First-principles data

Task: estimate the r²SCAN result for an O atom (bonded to 1 In and 2 Ga; 3.35 Å from the defect) at an O vacancy holding one H (charge +1; as H on metal; the missing O was bonded to 1 In, 1 Ga and 2 Zn; nearest metals Ga at 1.9 Å, In at 2.3 Å, Zn at 2.6 Å, Zn at 3.1 Å and In at 3.6 Å) in amorphous-phase InGaZnO4 (remark: such values missed their lab check; a learned potential made the glass; includes a lasting rearrangement of the glass).
Answer: ¹⁷O quadrupolar coupling constant C_Q 4.13 MHz and asymmetry ηQ of the quadrupole coupling tensor 0.67

Task: estimate the r²SCAN result for an O atom (bonded to 1 In and 2 Ga; 1.65 Å from the defect) at an O vacancy holding two H (charge +2; as one H on metal and a hydroxyl; the missing O was bonded to 3 In and 1 Ga; nearest metals Ga at 1.7 Å, In at 2.3 Å, In at 2.6 Å, In at 2.9 Å and In at 3.3 Å) in a-In–Ga–Zn–O with cation ratio In:Ga:Zn = 3:1:1 (remark: such values missed their lab check; a learned potential made the glass).
Answer: ¹⁷O quadrupolar coupling constant C_Q 3.72 MHz and asymmetry ηQ of the quadrupole coupling tensor 0.25

Task: estimate the LAK on r²SCAN geometries result for an O atom (bonded to 1 In, 1 Ga and 1 Zn; 1.89 Å from the defect) at interstitial H (charge +1; as a hydroxyl; nearest metals In at 2.5 Å, Ga at 2.7 Å, In at 2.7 Å, In at 2.8 Å and In at 3.1 Å) in a-In–Ga–Zn–O with cation ratio In:Ga:Zn = 2:1:1 (remark: such values missed their lab check; a learned potential made the glass).
Answer: ¹⁷O quadrupolar coupling constant C_Q 3.50 MHz

Q: What does HSE06 on r²SCAN geometries give for an O atom (bonded to 3 Ga; 2.39 Å from the defect) at interstitial H (charge -1; as H on metal; nearest metals Ga at 1.6 Å, Ga at 1.9 Å, Ga at 2.8 Å, Ga at 2.9 Å and Ga at 2.9 Å) in amorphous-phase Ga2O3 (remark: such values missed their lab check; a learned potential made the glass; usually not the lowest form at this charge)?
A: The ¹⁷O quadrupolar coupling constant C_Q is 6.21 MHz.

Task: estimate the HSE06 on r²SCAN geometries result for an O atom (bonded to 3 Ga; 3.57 Å from the defect) at an O vacancy holding one H (charge -1; as H on metal; the missing O was bonded to 2 In and 1 Ga; nearest metals Ga at 1.8 Å, In at 2.2 Å, In at 2.2 Å, Ga at 3.4 Å and In at 3.5 Å) in a-In–Ga–Zn–O with cation ratio In:Ga:Zn = 2:3:1 (remark: such values missed their lab check; a learned potential made the glass; it may ionize in a larger cell; metals trap two of the electrons, and in HSE06 such forms are almost never as stable as charge +1; includes a lasting rearrangement of the glass).
Answer: ¹⁷O quadrupolar coupling constant C_Q 5.73 MHz

Q: What does HSE06 on r²SCAN geometries give for an O atom (bonded to 2 In and 1 Ga; 3.03 Å from the defect) at interstitial H (charge -1; as H on metal; nearest metals Ga at 1.7 Å, In at 2.0 Å, Ga at 2.7 Å, In at 3.3 Å and In at 3.3 Å) in amorphous indium gallium oxide with an atomic In:Ga ratio of 1:1 (remark: such values missed their lab check; a learned potential made the glass; usually not the lowest form at this charge)?
A: The ¹⁷O quadrupolar coupling constant C_Q is 5.75 MHz.

Q: What does HSE06 on r²SCAN geometries give for an O atom (bonded to 4 In; to 3 In without the defect; 3.57 Å from the defect) at an O vacancy holding two H (charge +2; as one H on metal and a hydroxyl; the missing O was bonded to 3 In and 1 Ga; nearest metals Ga at 1.8 Å, In at 2.3 Å, In at 2.3 Å, In at 2.3 Å and In at 3.5 Å) in amorphous In-Ga-Zn oxide (In:Ga:Zn = 5:1:3) (remark: such values missed their lab check; a learned potential made the glass)?
A: The ¹⁷O quadrupolar coupling constant C_Q is 4.21 MHz.

Task: estimate the LAK on r²SCAN geometries result for an O atom (bonded to 2 In, 1 Ga and 1 Zn; 2.70 Å from the defect) at interstitial H (charge -1; as H on metal; nearest metals In at 2.0 Å, In at 2.0 Å, In at 2.3 Å, Zn at 3.0 Å and Zn at 3.0 Å) in a-In–Ga–Zn–O with cation ratio In:Ga:Zn = 4:2:3 (remark: such values missed their lab check; a learned potential made the glass; usually not the lowest form at this charge; includes a lasting rearrangement of the glass).
Answer: ¹⁷O quadrupolar coupling constant C_Q -1.89 MHz

Task: estimate the LAK on r²SCAN geometries result for an O atom (bonded to 3 In and 1 Zn at 2.06 to 2.23 Å) in a-In–Ga–Zn–O with cation ratio In:Ga:Zn = 5:1:6 (defect-free, quenched sample 1) (remark: such values missed their lab check; a learned potential made the glass).
Answer: ¹⁷O quadrupolar coupling constant C_Q 2.20 MHz

Q: What does HSE06 on r²SCAN geometries give for an O atom (bonded to 3 In; 2.76 Å from the defect) at interstitial H (charge -1; as H on metal; nearest metals In at 1.9 Å, In at 2.0 Å, In at 2.9 Å, In at 3.1 Å and In at 3.1 Å) in amorphous In2O3 (remark: such values missed their lab check; a learned potential made the glass; usually not the lowest form at this charge)?
A: The ¹⁷O quadrupolar coupling constant C_Q is 5.50 MHz.

Q: What does r²SCAN give for an O atom (bonded to 3 In and 1 Zn; 3.13 Å from the defect) at an O vacancy holding one H (charge +1; as H on metal; the missing O was bonded to 1 In and 3 Zn; nearest metals Zn at 2.0 Å, Zn at 2.0 Å, In at 2.4 Å, Zn at 2.4 Å and Zn at 3.2 Å) in amorphous In-Zn oxide (In:Zn = 1:3) (remark: such values missed their lab check; a learned potential made the glass)?
A: The ¹⁷O quadrupolar coupling constant C_Q is 3.12 MHz and the asymmetry ηQ of the quadrupole coupling tensor is 0.23.

Task: estimate the LAK on r²SCAN geometries result for an O atom (bonded to 1 In, 1 Ga and 1 Zn; 2.80 Å from the defect) at an O vacancy holding one H (charge +1; as H on metal; the missing O was bonded to 1 In, 2 Ga and 1 Zn; nearest metals Ga at 1.8 Å, Ga at 2.1 Å, In at 2.2 Å, Zn at 2.4 Å and Zn at 3.6 Å) in a-In–Ga–Zn–O with cation ratio In:Ga:Zn = 1:2:1 (remark: such values missed their lab check; a learned potential made the glass).
Answer: ¹⁷O quadrupolar coupling constant C_Q 4.65 MHz

Q: What does LAK on r²SCAN geometries give for an O atom (bonded to 1 Ga and 2 Zn; 3.96 Å from the defect) at an O vacancy holding one H (charge +1; as H on metal; the missing O was bonded to 1 In, 1 Ga and 2 Zn; nearest metals In at 2.0 Å, Zn at 2.3 Å, Zn at 2.4 Å, Ga at 2.7 Å and Zn at 3.5 Å) in a-In–Ga–Zn–O with cation ratio In:Ga:Zn = 1:1:2 (remark: such values missed their lab check; a learned potential made the glass; includes a lasting rearrangement of the glass)?
A: The ¹⁷O quadrupolar coupling constant C_Q is 4.48 MHz.

Q: What does HSE06 on r²SCAN geometries give for an O atom (bonded to 2 In and 1 Ga; 3.31 Å from the defect) at an O vacancy holding one H (charge +1; as H on metal; the missing O was bonded to 1 In and 3 Zn; nearest metals Zn at 2.0 Å, In at 2.1 Å, Zn at 2.4 Å, Zn at 2.5 Å and Zn at 3.4 Å) in amorphous In-Ga-Zn oxide (In:Ga:Zn = 3:1:2) (remark: such values missed their lab check; a learned potential made the glass)?
A: The ¹⁷O quadrupolar coupling constant C_Q is 5.09 MHz.

Task: estimate the r²SCAN result for an O atom (bonded to 2 Ga and 1 Zn; 3.23 Å from the defect) at an O vacancy holding one H (charge +1; as H on metal; the missing O was bonded to 1 In and 2 Ga; nearest metals Ga at 1.7 Å, Ga at 1.9 Å, In at 2.2 Å, Ga at 3.4 Å and In at 3.4 Å) in a-In–Ga–Zn–O with cation ratio In:Ga:Zn = 1:4:1 (remark: such values missed their lab check; a learned potential made the glass).
Answer: ¹⁷O quadrupolar coupling constant C_Q 5.45 MHz and asymmetry ηQ of the quadrupole coupling tensor 0.39

Task: estimate the HSE06 on r²SCAN geometries result for an O atom (bonded to 2 In and 1 Zn; 3.56 Å from the defect) at an O vacancy (charge +2; the missing O was bonded to 4 In; nearest metals In at 2.4 Å, In at 2.6 Å, In at 2.6 Å, In at 2.7 Å and Ga at 3.8 Å) in amorphous In-Ga-Zn oxide (In:Ga:Zn = 3:2:1) (remark: such values missed their lab check; a learned potential made the glass).
Answer: ¹⁷O quadrupolar coupling constant C_Q 5.12 MHz

Task: estimate the LAK on r²SCAN geometries result for an O atom (bonded to 3 Ga at 1.86 to 2.10 Å) in amorphous indium gallium oxide with an atomic In:Ga ratio of 1:5 (defect-free, quenched sample 2) (remark: such values missed their lab check; a learned potential made the glass).
Answer: ¹⁷O quadrupolar coupling constant C_Q 5.18 MHz

Q: What does HSE06 on r²SCAN geometries give for an O atom (bonded to 1 Ga and 2 Zn; to 1 In, 1 Ga and 2 Zn without the defect; 1.90 Å from the defect) at an O vacancy holding one H (charge -1; as H on metal; the missing O was bonded to 2 Ga and 1 Zn; nearest metals Zn at 1.2 Å, Ga at 1.8 Å, Ga at 2.2 Å, Zn at 3.1 Å and Zn at 3.6 Å) in amorphous In-Ga-Zn oxide (In:Ga:Zn = 1:3:2) (remark: such values missed their lab check; a learned potential made the glass; metals trap two of the electrons, and in HSE06 such forms are almost never as stable as charge +1; includes a lasting rearrangement of the glass)?
A: The ¹⁷O quadrupolar coupling constant C_Q is 4.80 MHz.

Q: What does r²SCAN give for an O atom (bonded to 1 Ga and 3 Zn; 3.18 Å from the defect) at an O vacancy holding one H (charge +1; as H on metal; the missing O was bonded to 1 In, 1 Ga and 2 Zn; nearest metals Ga at 1.9 Å, Zn at 2.0 Å, In at 2.5 Å, Zn at 2.6 Å and Zn at 3.3 Å) in amorphous In-Ga-Zn oxide (In:Ga:Zn = 1:1:4) (remark: such values missed their lab check; a learned potential made the glass)?
A: The ¹⁷O quadrupolar coupling constant C_Q is -2.54 MHz and the asymmetry ηQ of the quadrupole coupling tensor is 0.62.

Q: What does LAK on r²SCAN geometries give for an O atom (bonded to 1 In, 2 Ga and 1 Zn at 1.85 to 2.25 Å) in a-In–Ga–Zn–O with cation ratio In:Ga:Zn = 2:1:2 (defect-free, quenched sample 2) (remark: such values missed their lab check; a learned potential made the glass)?
A: The ¹⁷O quadrupolar coupling constant C_Q is 2.76 MHz.

Task: estimate the HSE06 on r²SCAN geometries result for an O atom (bonded to 2 In and 1 Ga at 1.93 to 2.17 Å) in a-In–Ga–Zn–O with cation ratio In:Ga:Zn = 2:2:1 (defect-free, quenched sample 6) (remark: such values missed their lab check; a learned potential made the glass).
Answer: ¹⁷O quadrupolar coupling constant C_Q 5.18 MHz

Task: estimate the r²SCAN result for an O atom (bonded to 1 Ga and 2 Zn; 3.41 Å from the defect) at interstitial H (charge -1; as H on metal; nearest metals Zn at 1.7 Å, Ga at 1.7 Å, Zn at 3.1 Å, Ga at 3.2 Å and Zn at 3.2 Å) in amorphous gallium zinc oxide with an atomic Ga:Zn ratio of 5:1 (remark: such values missed their lab check; a learned potential made the glass; usually not the lowest form at this charge; includes a lasting rearrangement of the glass).
Answer: ¹⁷O quadrupolar coupling constant C_Q 4.81 MHz and asymmetry ηQ of the quadrupole coupling tensor 0.70

Task: estimate the LAK on r²SCAN geometries result for an O atom (bonded to 3 In; 3.16 Å from the defect) at interstitial H (charge -1; as H on metal; nearest metals In at 1.9 Å, In at 2.2 Å, In at 2.5 Å, In at 3.4 Å and In at 3.6 Å) in amorphous In-Ga-Zn oxide (In:Ga:Zn = 10:1:1) (remark: such values missed their lab check; a learned potential made the glass; usually not the lowest form at this charge; includes a lasting rearrangement of the glass).
Answer: ¹⁷O quadrupolar coupling constant C_Q 4.07 MHz

Task: estimate the HSE06 on r²SCAN geometries result for an O atom (bonded to 4 In; 2.96 Å from the defect) at an O vacancy holding one H (charge +1; as H on metal; the missing O was bonded to 3 In; nearest metals In at 2.1 Å, In at 2.3 Å, In at 2.5 Å, In at 3.1 Å and In at 3.2 Å) in amorphous indium zinc oxide with an atomic In:Zn ratio of 5:1 (remark: such values missed their lab check; a learned potential made the glass).
Answer: ¹⁷O quadrupolar coupling constant C_Q -2.62 MHz